Calculated properties

r²SCAN run on B2 CoAl (space group Pm-3m), Li substituting for Co, 1 in 16 finished: unit cell dimension a = 2.830 Å, avg. dopant–NN distance (8 neighbors) = 2.464 Å, ΔV_atom/V_atom = 0.864 %
PBEsol run on CsCl2 (space group P-1), neutral Cl vacancy (1-fold site), 30-atom cell finished: total spin magnetic moment of the cell = 1 Bohr magnetons, max. atomic spin moment ms = 0.456 Bohr magnetons
PBEsol run on MgRhNiIn (space group F-43m), (110) surface, 6.6 Å film finished: E_surf = 1.44 J/m²
PBEsol run on Mg₄La₃ (space group I4/mmm), (001) slab, t_film = 16.5 Å finished: density of electronic states g(E) within roughly 0.2 eV on either side of the Fermi level = 1.323 states/eV per atom